* LaCu2GaSi (space group #129): r2SCAN optical absorption per unit volume of a small spherical particle in water between 400 and 700 nm 18 μm²/μm³, optical absorption per unit volume of a small spherical particle in water between 700 and 1350 nm 8.0 μm²/μm³
* Li8Sm7Ge10 (space group #65): r2SCAN 5d-projected electron count per Sm site in the occupied bands 2.2, centroid of the occupied Sm 5d PDOS (E_F = 0) -2.06 eV, 4s-projected electron count per Ge site in the occupied bands 1.4, centroid of the occupied Ge 4s PDOS (E_F = 0) -8.21 eV, 4p-projected electron count per Ge site in the occupied bands 3.2, centroid of the occupied Ge 4p PDOS (E_F = 0) -2.06 eV